compound, symmetry, functional, maximum local magnetic moment [μ_B], Js [T], energy change from FM to the most stable non-FM ordering [meV per magnetic atom]
TiCl₃, "C2/m, No. 12", r2SCAN+U+rVV10, 0.82, 0.00, -5